DFT results

Si(100)-(2×1), with one F on each dimer atom, etch step (*O)(*Si)(*SiF)SiF + HF(g) → (*O)(*SiF)SiF2 + *SiH (HF breaking the Si-Si back bond; O inserted in one of its back bonds), 1.18 nm² cell
functional: r2SCAN+rVV10
ZPE correction to E<sub>a</sub> (adsorbed state → TS): -0.06 eV
zero-point energy correction to the TS energy with respect to the isolated reactants: -0.01 eV
ΔZPE for reactant adsorption: 0.05 eV
ZPE correction to the reaction energy (separated reactants → product): 0.04 eV